Simulation summary

According to r2SCAN, Mg3ZnTe4 (P-43m) has an energy of formation of -0.92 eV per atom. At the PBE+U level, Eu2SrCl6 (P42/mnm) shows a volume of 34.2 Å³ per atom. In the lab, unstrained CsCrCl3 (phase not stated) shows an ordered moment of 3.2 μB (for Cr, neutron diffraction). At the HSE06 level, cesium trichlorochromate(II) (P63/mmc, #194) (fixed CsCuCl3 cell) shows a largest spin moment on one atom of 3.781 μB. According to optB88-vdW, silicon(IV) sulfide (I-42d, #122) (fixed GeS2 cell) (remark: doubtful: it relaxed to a cell whose proportions differ from the given one's by over 8%) has a lowest optical phonon at the zone centre (negative if imaginary) of 112.8 cm⁻¹. At the PBE0@PBE level, BaSrZr2O6 (Amm2) (-1.5% uniaxial strain along [010]) shows a computed band gap of 5.77 eV. According to PBE, O9 Pb3 Ti2 Zr1 (Pmm2, #25) ((001)-plane biaxial strain: +2%, cell clamped out of plane) has a computed smallest direct gap of 2.370 eV. At the rev-vdW-DF2 level, Ca1 Cl4 Sn1 (P4/nmm, #129) (under 3 GPa) shows a change in volume of -9.954 %. At the r2SCAN+rVV10 level, a two-dimensional structure of hafnium(IV) selenide shows an electron affinity of 4.96 eV.